## CuY2KSe4 [Cmcm, no. 63]
PBE results
E_f: -1.53 eV/atom

## Li2GeWO6 [R3, no. 146]
r2SCAN results
V/N: 10.2 Å3/atom

## Fe2NiLiO4 [P-1, no. 2]
r²SCAN+U results
largest atomic magnetic moment: 3.99 Bohr magnetons
saturation magnetization: 1.08 T
energy change from FM to the most stable non-FM ordering: -49 meV per magnetic atom

## Co3Sr4O9 [Imm2, no. 44]
r²SCAN+U results
remark: the magnetic order is undecided
largest atomic magnetic moment: 2.52 Bohr magnetons
saturation magnetization: 0.06 T
energy change from FM to the most stable non-FM ordering: -3 meV per magnetic atom

## AuAgBa2Sb2 [P-6m2, no. 187]
PBE results
E_f: -0.87 eV/atom

## Tl3BrF2 [P4mm, no. 99]
HSEsol results
V/N: 26.6 Å3/atom

## chalcopyrite CuBSe2
r2SCAN results
V/N: 16.9 Å3/atom

## Lu2Hf2BS3 [P-3m1], no spin
PBE results
bulk modulus: 118 GPa

## FeMnSe2 [P-4m2, no. 115]
r2SCAN results
V/N: 23.6 Å3/atom

## SrCrF4 [I4/mcm]
PBE+U results
electronic dielectric constant: 2.38
min. optical phonon freq. (Γ point): 89 1/cm
highest Γ-point phonon frequency including LO–TO splitting: 532 1/cm

## AgCsP2 [C2/m, no. 12]
r²SCAN+rVV10 results
calculated density: 4.46 g/cm³
decomposition energy (negative if stable): 224 meV/atom
cohesive energy (E_coh): 2.97 eV/atom

## AlMg2B2 [P-6m2, no. 187]
r2SCAN results
E_f: -0.08 eV/atom

## BeClF [Cmc21]
r2SCAN results
net magnetization: 0.00 μB/atom

## VNiOs2 [Cmcm]
r2SCAN results
calculated density: 15.86 g/cm³
cohesive energy (E_coh): 6.60 eV/atom
electronic DOS g(E_F): 0.46 per eV per atom

## Re3P [I-42m, no. 121]
PBE results
net magnetization: 0.00 μB/atom

## FeLiNa2F6 [Fm-3m, no. 225]
r²SCAN+U results
net magnetization: 0.00 μB/atom

## Eu2Os3B5 [C2]
PBE results
E_f: -0.41 eV/atom

## LiHoF4 (lithium holmium tetrafluoride) [Cmmm, no. 65]
r²SCAN+rVV10 results
shear modulus μ: 49.7 GPa
Young's modulus (Y): 128 GPa

## Ni2ScGe [P63/mmc, no. 194]
r2SCAN results
calculated bandgap: 0.00 eV

## HgAg2S2 [Pnnm, no. 58]
r²SCAN+D4 results
E_f: -0.13 eV/atom

## InPtSc [P-62m, no. 189], spin-paired calculation
r2SCAN results
calculated density: 10.12 g/cm³
cohesive energy (E_coh): 5.06 eV/atom
electronic DOS g(E_F): 0.75 per eV per atom

## TaCr2O6 [P21, no. 4]
HSE06+D3 results
calculated minimum vertical gap between the valence and conduction bands: 1.51 eV
calculated density: 6.92 g/cm³

## PbCs2F6 [P-3m1, no. 164]
r2SCAN results
net magnetization: 0.00 μB/atom

## NbAlMg2O6 [R3, no. 146]
r2SCAN results
V/N: 10.2 Å3/atom

## MoLa2O4F [I4/m, no. 87], spin-paired calculation
PBE results
calculated density: 6.19 g/cm³
cohesive energy (E_coh): 6.63 eV/atom

## Sn3(PO4)Br3 [R3]
r²SCAN+rVV10 results
V/N: 24.4 Å3/atom

## Y4MgS7 [Cm]
r2SCAN results
V/N: 24.7 Å3/atom

## NbAg2RbS4 [Pma2, no. 28]
r²SCAN+rVV10 results
E_f: -0.85 eV/atom

## NiKBr3 [P63/mmc, no. 194]
r²SCAN+rVV10 results
calculated minimum vertical gap between the valence and conduction bands: 2.04 eV

## Ba2N (dibarium nitride) [R-3m, no. 166]
vdW-DF3-opt2 results
net magnetization: 0.00 μB/atom

## LaCo5H4 [Cmmm]
r2SCAN results
E_f: -0.11 eV/atom

## BeTiAs [I4/mmm, no. 139]
r2SCAN results
V/N: 13.5 Å3/atom